Simulation summary

Crystal & Space group & System & Theory & Remark & Result \\
\hline
WSeTe & P-3m1, trigonal & - & r2SCAN+D3(BJ) & - & V/N 23 Å³/atom \\
BiInCa4 & P4mm, tetragonal & - & PBE+SOC & doubtful & mean density of states in a window of roughly ±0.4 eV centred on E_F 0.669 states/eV per atom \\
Al2CoRu & P2_1, monoclinic & - & RPBE & - & mean density of states in a window of roughly ±0.2 eV centred on E_F 0.751 states/eV per atom \\
germanium(IV) selenide (GeSe2) & Fdd2, orthorhombic & (010) surface, 22.1 Å thick film & hybrid DFT (HSE06) & - & conduction band minimum below the vacuum level 4.4 eV \\
Al8P7As & R3m & neutral Al vacancy (site 4 of 8), 48-atom cell & DFT-PBE & - & average nearest-neighbor outward relaxation at the defect site -0.005 angstrom; maximum host-atom displacement 0.043 angstrom \\
FeLaSi & P4/nmm, tetragonal & - & SevenNet-l3i5 (machine-learned potential) & - & V/N 20 Å³/atom \\
PbAu8Ge3 & P-4m2, tetragonal & - & DFT-PBEsol & doubtful: the cell and its end members may not have kept one structure & ΔH_mix relative to Au2Pb (Fd-3m) and Au2Ge (Fd-3m) -9.988 meV atom⁻¹ \\
ordered Cd0.5Zn0.5Se0.5S0.5 & I2_12_12_1, orthorhombic & - & DFT-PBE & - & calculated density 4.853 g/cm^3; ⟨d_NN⟩ 2.458 angstrom; a-axis length 5.792 angstrom; cell length b 5.803 angstrom; length of lattice vector c 11.76 angstrom; average distance between S and its 4 nearest neighbours 2.473 angstrom \\
ordered W0.25Mo0.75Se0.75Te1.25 & Pm, monoclinic & neutral Se vacancy (V_Se) (next to 2 Mo and 1 W), pure-element reservoirs, 24-atom supercell & PET-OMat-S (machine-learned potential) & doubtful: it includes the strain energy of another functional's geometry & formation energy 1.9 eV \\
TaAl & Cmmm & (010) surface, 6.3 Å film & DFT-PBE & - & surface energy σ 2.0 J m⁻² \\
Si2CN4 & Aea2, orthorhombic & - & DFT-PBE & - & V/N 14 Å³/atom \\
monoclinic copper germanium sulphide(010) & - & 5.6 Å thick film & DFT-PBEsol & - & surface energy σ 0.5 J m⁻² \\